InGaZnO4 (amorphous, low density, 5.53 g/cm³), O atom (bonded to 1 Ga and 2 Zn; 2.27 Å from the defect) at an O vacancy holding one H (charge +1; as H on metal; the missing O was bonded to 3 Ga and 1 Zn; nearest metals Ga at 2.1 Å, Zn at 2.2 Å, Ga at 2.4 Å, Ga at 2.5 Å and Ga at 3.1 Å) | r²SCAN (remark: not checked against measurements; a learned potential made the glass; the structure isn't a minimum in HSE06; without the cell's charged background, about 0.2 eV higher per unit of positive charge; with the core hole its sign may differ) | O 1s binding energy shift without final-state effects, relative to the O average in the defect-free film: -0.50 eV | defect-induced initial-state shift in the O 1s binding energy of the same atom: -0.14 eV